Computed values

| formula | space group | theory | calculated band gap [eV] |
|---|---|---|---|
| Cl6 K1 Ti3 | R-3 | hybrid DFT (HSE06) | 0.6 |
| Ag2 C1 O5 | Imm2 | DFT (r2SCAN) | 1.1 |